Computed values

We ran DFT (r2SCAN) on Ni3Al (space group Pmmn) and found that its atomic volume is 11.0 Å^3/atom. When AlMnW (space group I4mm) is calculated with DFT (r2SCAN), the atomic volume is 13.4 Å^3/atom. We ran r²SCAN+rVV10 on HfDy3Rb3S8 (space group R-3m) and found that its atomic volume is 27.7 Å^3/atom. When Pu2BiTl3Te6 (space group C2/m) is calculated with r²SCAN+rVV10, the atomic volume is 35.4 Å^3/atom. We ran DFT (r2SCAN) on Co9MnTa2 (space group P4/mmm) and found that its atomic volume is 11.9 Å^3/atom. We ran r²SCAN+rVV10 on YNaTeSe (space group R3m) and found that its atomic volume is 28.0 Å^3/atom. We ran DFT (r2SCAN) on Mg14YSi (space group Amm2) and found that its atomic volume is 22.5 Å^3/atom. We ran DFT (r2SCAN) on Zn6Au3Y2 (space group P-62m) and found that its atomic volume is 18.7 Å^3/atom. When AlBa2Si (space group P2_1/m) is calculated with DFT (r2SCAN), the atomic volume is 34.9 Å^3/atom. When Pd3La2Si (space group Fmmm) is calculated with DFT (r2SCAN), the atomic volume is 22.6 Å^3/atom. When Au6NbTi (space group C2/m) is calculated with DFT (r2SCAN), the atomic volume is 17.2 Å^3/atom. When MnMgAc2O6 (space group Fm-3m) is calculated with r²SCAN+U, the atomic volume is 12.2 Å^3/atom. We ran r²SCAN+rVV10 on GdO(NO3) (space group Aem2) and found that its atomic volume is 12.3 Å^3/atom. We ran r²SCAN+rVV10 on C18H15ClO4 (space group P21) and found that its atomic volume is 10.2 Å^3/atom. When Ti4GaC2Bi (space group P-6m2) is calculated with DFT (r2SCAN), the atomic volume is 14.8 Å^3/atom. We ran DFT (r2SCAN) on GaAuCuPd (space group Pmmm) and found that its atomic volume is 14.6 Å^3/atom.